Simulation summary

TaWN2 (space group Pmm2) was studied in GGA-PBEsol, where its mean density of states in a window of roughly ±0.4 eV centred on E_F equals 0.381 states/eV per atom. inverse Heusler Cr2CoAl was studied in MACE-MPA-0 (machine-learned potential), where its bulk modulus B equals 142 GPa.